Q: What does r2SCAN+rVV10 give for Ca$_3$Tl$_5$ in #63?
A: The net magnetic moment is 0.0 μB/atom.

Task: estimate the DFT-HSE06 result for Li$_2$CN$_2$ in #139.
Answer: net magnetic moment 0.0 μB/atom

Q: What does DFT-r2SCAN give for CaYbSn$_2$ in #123?
A: The net magnetic moment is 0.0 μB/atom.

Task: estimate the DFT-r2SCAN result for Ni$_3$SbH in #221.
Answer: net magnetic moment 0.0 μB/atom

Q: What does DFT-r2SCAN give for Fe$_3$GaC in #166?
A: The net magnetic moment is 0.0 μB/atom.

Task: estimate the DFT-r2SCAN result for BaThIr$_2$N$_2$ in #115.
Answer: net magnetic moment 0.0 μB/atom

Q: What does r2SCAN+rVV10 give for ArBiCl$_3$ in #160?
A: The net magnetic moment is 0.0 μB/atom.

Q: What does DFT-PBEsol give for CsLaGeS4 in P21?
A: The net magnetic moment is 0.0 μB/atom.

Q: What does DFT-r2SCAN give for Mo$_6$ReRh in #200?
A: The net magnetic moment is 0.0 μB/atom.

Q: What does DFT-r2SCAN give for MAX-phase Mo$_2$GaC?
A: The net magnetic moment is 0.0 μB/atom.

Q: What does r2SCAN+rVV10 give for Au$_2$(SO$_4$)$_3$ in #9?
A: The net magnetic moment is 0.0 μB/atom.

Task: estimate the DFT-r2SCAN result for YMgAg in P-62m.
Answer: net magnetic moment 0.0 μB/atom

Task: estimate the r2SCAN+rVV10 result for Y$_2$ThSbO$_4$ in #123.
Answer: net magnetic moment 0.0 μB/atom

Task: estimate the DFT-r2SCAN result for PtBeZn in #194.
Answer: net magnetic moment 0.0 μB/atom

Task: estimate the DFT-PBE result for Ca$_2$MgBiH$_4$ in #123.
Answer: net magnetic moment 0.0 μB/atom

Task: estimate the r2SCAN+rVV10 result for YAgTe$_2$ in #164.
Answer: net magnetic moment 0.0 μB/atom

Q: What does DFT-r2SCAN give for NaAu(IO$_3$)$_4$ in #1?
A: The net magnetic moment is 0.0 μB/atom.

Q: What does DFT-r2SCAN give for CeNH in #129?
A: The net magnetic moment is 0.0 μB/atom.

Task: estimate the DFT-r2SCAN result for Ba$_4$NiPtAu$_2$ in #25.
Answer: net magnetic moment 0.0 μB/atom

Task: estimate the r2SCAN+rVV10 result for Ba$_2$ThSnO$_6$ in #12.
Answer: net magnetic moment 0.0 μB/atom

Task: estimate the r2SCAN+rVV10 result for PbSnS$_2$ in #166.
Answer: net magnetic moment 0.0 μB/atom

Q: What does r2SCAN+rVV10 give for Ba2SeCl2 in P-3m1?
A: The net magnetic moment is 0.0 μB/atom.

Q: What does r2SCAN+rVV10 give for CaTeBrF in #11?
A: The net magnetic moment is 0.0 μB/atom.

Q: What does r2SCAN+rVV10 give for Tl$_2$TiF$_6$ in #225?
A: The net magnetic moment is 0.0 μB/atom.

Task: estimate the DFT-r2SCAN result for MgTa$_2$C in #194.
Answer: net magnetic moment 0.0 μB/atom

Task: estimate the DFT-r2SCAN result for alpha-MgAgSb.
Answer: net magnetic moment 0.0 μB/atom

Q: What does DFT-r2SCAN give for TlPb2Ta3O10 in P4/mmm?
A: The net magnetic moment is 0.0 μB/atom.

Task: estimate the DFT-HSE06 result for Na$_3$LiTi$_2$O$_6$ in #1.
Answer: net magnetic moment 0.0 μB/atom

Task: estimate the DFT-r2SCAN result for LaPSe in #11.
Answer: net magnetic moment 0.0 μB/atom

Q: What does DFT-PBEsol give for InTiNbN$_4$ in #46?
A: The net magnetic moment is 0.0 μB/atom.

Q: What does r2SCAN+rVV10 give for Bi$_4$Re$_2$O$_{13}$ in #1?
A: The net magnetic moment is 0.0 μB/atom.

Task: estimate the r2SCAN+rVV10 result for monoclinic KAuCl3 in #12.
Answer: net magnetic moment 0.0 μB/atom